* N on O's site in amorphous InGaZnO4 (cooled at 3 K/ps), at an O site originally bonded to Ga at 1.85 Å, Zn at 2.03 Å, Zn at 2.07 Å, Zn at 2.09 Å: HSE06 (remark: a learned potential made the glass; not checked against measurements, and a related check on crystals missed; one site in one model) energy change on filling the oxygen vacancy from ½N2 (charge 0 before and -1 after, Fermi level at the conduction band edge, negative if favourable) -0.37 eV, energy change on filling the oxygen vacancy from ½N2 (charge +2 before and -1 after, Fermi level at the conduction band edge, negative if favourable) 0.01 eV